First-principles data

Si(100)-(2×1), with one Br on each dimer atom, one impact of a neutral 15 eV Ar atom, incident along the normal, aimed at a point 0.1 Å from the middle of the widest gap between the top atoms, on a line that passes 1.90 Å from Si 1.2 Å below the top and 0.15 Å from Si 2.5 Å below the top, slab at 0 K, at the moment of the greatest force on the projectile by r2SCAN+rVV10 on r2SCAN geometries (remark: not checked against measurements; one trajectory, not a mean) -> potential energy (relative to the slab at rest and the projectile far away) 8.92 eV